Simulation summary

r2SCAN run on zinc-blende SiGe (F-43m), B on Ge's site next to a vacancy of Si, an ordered alloy, charge +1, C3v symmetry, local vibrational mode: the 4th highest of 4, 2-fold degenerate, in a phonon gap (remark: its lab check passed, but had no case like this) finished: isotopic shift Δν in the harmonic approximation (¹⁰B relative to ¹¹B at the B atom of the defect) = 1.4 cm^-1
r2SCAN run on 4H-SiC (P63mc), S on C's site next to Si on C's site, 4H polytype, charge 0, C1 symmetry, local vibrational mode: the 3rd highest of 3, in a phonon gap (remark: its lab check passed, but had no case like this) finished: ²⁸Si→³⁰Si isotope shift of the harmonic frequency for the defect's Si atom = -8.6 cm^-1